First-principles data

Formula & Case & Theory & Remark & Binding energy to the surface (negative if bound) [eV] \\
\hline
acetone adsorbed on α-cristobalite SiO2(101) with 2.4 OSiMe3 and 2.4 OH per nm² & non-dissociative adsorption, θ = 0.61 nm⁻² & HSE06-D3//r2SCAN+rVV10 & not checked against measurements; distant slab atoms move, so it may depend on the cell's size; one of several forms of this termination; at best metastable, as a reacted form is lower in r2SCAN+rVV10 & -0.62 \\